LAK run on Heusler Ni₂TiGa, r2SCAN-relaxed structure (remark: the lattice has imaginary phonons at 295 K in one or more functionals) finished: average Fermi velocity = 3.11 ×10⁵ m/s
r2SCAN + SOC run on tetragonal Cu6 S4 Tl1 [I4/mmm], r2SCAN-relaxed structure finished: average Fermi velocity = 2.50 ×10⁵ m/s
DFT (PBEsol) run on CsCl-type LiAg [Pm-3m], r2SCAN structure finished: average Fermi velocity = 11.2 ×10⁵ m/s
r2SCAN + SOC run on orthorhombic Pt1 Ta1 Te5 [Cmcm], relaxed using the r2SCAN functional, a the shortest axis and c the longest (remark: without dispersion, so weakly bound layers or chains may lie too far apart) finished: average Fermi velocity = 6.30 ×10⁵ m/s
DFT (PBEsol) run on tetragonal Cu1 P1 Zr4 [P4/mcc], r2SCAN-relaxed structure finished: average Fermi velocity = 2.89 ×10⁵ m/s
DFT (PBEsol) run on hexagonal Al3 Ge2 Ni1 Y3 [P6̄2m], r2SCAN-relaxed structure finished: average Fermi velocity = 4.27 ×10⁵ m/s
r2SCAN + SOC run on cubic Au1 In2 [Fm3̄m], r2SCAN-relaxed structure finished: average Fermi velocity = 12.2 ×10⁵ m/s
HSE06 hybrid DFT run on ZrRhSn [P-62m], r2SCAN structure finished: average Fermi velocity = 6.09 ×10⁵ m/s
r2SCAN meta-GGA run on monoclinic Al9 Rh2 [P2₁/c], relaxed using the r2SCAN functional, a the shortest axis and c the longest finished: average Fermi velocity = 6.35 ×10⁵ m/s
r2SCAN + SOC run on Lu3Pt4 [R-3], r2SCAN structure finished: average Fermi velocity = 4.63 ×10⁵ m/s
r2SCAN + SOC run on LuOsB2 [Pnma], r2SCAN structure, axes b < a < c finished: average Fermi velocity = 2.02 ×10⁵ m/s
HSE06 hybrid DFT run on tetragonal Ru1 Ta1 [P4/mmm], r2SCAN-relaxed structure (remark: the lattice has imaginary phonons at 295 K in one or more functionals) finished: average Fermi velocity = 6.87 ×10⁵ m/s